DFT results

NaTlBe2F6 in C2/c by r2SCAN + SOC => spin splitting ΔEVB 0.00 meV, linear-in-k valence-band spin-splitting parameter 0.00 eV Å, conduction band spin-splitting energy 0.00 meV, SOC-induced spin-splitting parameter α (conduction band) 0.00 eV Å
K3Ac2NpTe6 in C2/m by r2SCAN+rVV10 => closest Np–Te contact distance 3.20 angstrom, closest Ac–Te contact distance 3.31 angstrom, closest K–Te contact distance 3.50 angstrom
Y5InAl2 in I4/mcm by r2SCAN => average Bader charge of Y 1.35 e, average Bader charge of In -2.61 e, average Bader charge of Al -2.05 e
K2S in P63/mmc by r2SCAN+rVV10 => Bader volume averaged over K sites 20.9 Å³, Bader volume averaged over S sites 40.9 Å³
Ti3SnB in P63/mmc by r2SCAN => E_f -0.55 eV atom⁻¹
CeReH9 in P63/mmc by r2SCAN => colour parameter L* 41, CIE a* 1, CIELAB yellow-blue coordinate b* -2, C* value in CIELAB color space 3
Fe14RhIr in P4/mmm by r2SCAN => N(EF) with SOC 0.61 per eV per atom, cohesive energy per atom with spin-orbit coupling (SOC) 4.84 eV atom⁻¹
Mn2GaS4 in Fd-3m by r2SCAN => Im ε_inter at ħω = 0.5 eV 23, Im ε_inter at ħω = 0.75 eV 10, Im ε_inter at ħω = 1 eV 3.4, Im ε_inter at ħω = 1.25 eV 1.9, Im ε_inter at ħω = 1.5 eV 5.3, Im ε_inter at ħω = 2 eV 0.99